DFT results

Formula, Space group, Case, Theory, Remark, Result, observed
Co2AlSi2, P-3m1, -, r2SCAN meta-GGA, -, ΔHf -0.47 eV/atom, -
InCo2AsP, Fmm2, -, HSE06 hybrid DFT, -, volume per atom 14.3 Å3/atom, -
ζ-Mn2N, Pbcn, -, HSE06 hybrid DFT, doubtful: it relaxed to a cell whose proportions differ from the given one's by over 8%, density of electronic states g(E) within roughly 0.4 eV on either side of the Fermi level 0.082 states/eV per atom; spin polarisation near the Fermi level -50.00 %; highest spin moment of any atom 4.121 μB, "ordered moment = 1.6 μB (orthorhombic, for Mn, 120 K)"
Pb2CrWO6, Fm-3m, -, rMS-RPBEl, -, density of electronic states g(E) within roughly 0.2 eV on either side of the Fermi level 0.219 states/eV per atom; spin polarisation near the Fermi level -98.25 %; highest spin moment of any atom 2.539 μB, -
stannite Cu2CdSnSe4, I-42m, -1% uniaxial deformation along [100], DFT (PBEsol), -, strain energy 0.267 meV/atom; uniaxial tensile stress (negative in compression) -0.334 GPa, -
Ag2CuSbSe4, Fmm2, -, DFT (PBEsol), -, volume per atom 25.0 Å3/atom, -
ordered Hf1.5Ti0.5Fe, Amm2, -, DFT (PBEsol), -, theoretical band gap Eg 0.00 eV, -
Co5Cu2Al7, Cmmm, -, DFT (PBEsol), -, density of electronic states g(E) within roughly 0.4 eV on either side of the Fermi level 0.517 states/eV per atom; spin polarisation near the Fermi level -0.74 %; highest spin moment of any atom 0.141 μB, -
C4H8N2O2Se, P-1, +1.5% uniaxial deformation along [010], r2SCAN+D3(BJ), doubtful, electron effective mass m* 3.80 m₀, -
AuAg4, I4/mmm, -, DFT (PBEsol), without LO-TO splitting, highest Γ-point phonon frequency 169 1/cm, -
Ti3V2N4, C2/m, -, SOGGA, -, volume per atom 9.8 Å3/atom, -
BaInGaO4, Imma, -, MS2, -, theoretical band gap Eg 1.70 eV, -
NpGa3, P4/mmm, -, DFT (PBEsol), not the ground state, theoretical band gap Eg 0.00 eV, -
La4SeS3O4, Cm, pressure: 2 GPa, r2SCAN meta-GGA, -, electron effective mass m* 0.55 m₀, -
Ag4SeF2, P21/m, -, r2SCAN meta-GGA, -, d_min(Ag–any atom) 2.136 Å, -
LiPtSn, F-43m, -, RPA@r2SCAN, -, ΔHf -0.53 eV/atom, -